HfZr3N4 (Pm-3m)
functional: DFT (r2SCAN)
volume: 11.9 Å³/atom

HfNbN2 (C2/m)
functional: MACE-MPA-0 (machine-learned potential)
volume: 11.2 Å³/atom